Simulation summary

* CsVSe2O8 in P321, trigonal: DFT (r2SCAN) net spin moment 0.17 μB/atom
* In3PAsSb in P3m1: DFT (PBE) (remark: doubtful) c13 24.72 GPa, c33 91.35 GPa, c44 21.30 GPa
* SnSi7C8 in Cm, monoclinic, (001) in-plane biaxial strain of -0.5%: MACE-MPA-0+D3(BJ) (machine-learned potential) total energy per atom referenced to zero strain 0.889 meV per atom, mean in-plane normal stress in the tension-positive convention -2.609 GPa
* Ti2SiGe in P-6m2, hexagonal, (0001) in-plane biaxial strain of -0.8%: DFT (PBEsol) εzz (z normal to the (0001) plane) 0.895 %
* Pb4S3Se in R-3m, rhombohedral, (0001) plane strained biaxially by -4.5%, remaining dimensions unchanged: MACE-MPA-0 (machine-learned potential) total energy per atom referenced to zero strain 41.73 meV per atom, mean in-plane normal stress in the tension-positive convention -5.837 GPa
* ZrCr3B2 in P6/mmm: DFT (PBE) average volume per atom 11.5 Å³/atom
* Na3Fe3PtO8 in R-3m, rhombohedral: PET-OMat-S (machine-learned potential) (remark: not the ground state) lowest optical phonon frequency at Γ (imaginary shown as negative) 115.2 1/cm
* corundum-type Mg4Ta2O9: DFT (r2SCAN) (remark: doubtful: it includes the strain energy of another functional's geometry) formation energy from the elements -3.09 eV per atom